Calculated properties

crystal; space group; case; method; remark; result
4H-SiC; P63mc; Re on C's site, 4H polytype, quasi-cubic (k) C site, charge +3, Re relaxed off the site, no free-carrier scattering, averaged over directions; PBEsol (partly with r2SCAN force constants) + T-matrix and Boltzmann transport; "the same calculation in r2SCAN missed its lab check on dopants that give free carriers; the defect's scattering is probably a little low; from a small supercell, whose images affect the defect strongly"; "κ_lat(300 K) at a defect concentration of 1×10¹⁷ cm⁻³ 417 W/(m·K); lattice thermal conductivity at 300 K for a defect concentration of 1 × 10¹⁸ cm⁻³ 368 W/(m·K); lattice thermal conductivity κl (300 K, 1e19 defects/cm³) 236 W/(m·K); lattice thermal conductivity at 300 K for a defect concentration of 1 × 10²⁰ cm⁻³ 90.2 W/(m·K)"
VN; P-6m2; Ta_i migration; optB86b-vdW on r2SCAN geometries; "not checked against measurements; a lower path may be missing"; "in-plane migration barrier, (001) plane 3.43 eV; solution energy at the highest saddle point, relative to bulk Ta 12.93 eV"
HfF4 + SiH2I2 → HfF3I + SiH2FI (gas-phase ligand exchange); -; -; PBE0-D3(BJ)//ωB97X-D3(BJ); not checked against measurements; activation enthalpy at 298 K relative to the separated reactants on the singlet surface 34.3 kJ/mol
N-covered Si(100) at 10.2 N atoms/nm², starting from the clean p(2×2) buckled-dimer surface; -; 1.18 nm² cell; r2SCAN+rVV10; "a rebuilt layer, which a real surface needn't reach; this method missed its lab check on level shifts"; "Ev of the slab's upper half relative to E_vac -4.74 eV; CBM of the slab's upper half vs. vacuum -4.24 eV"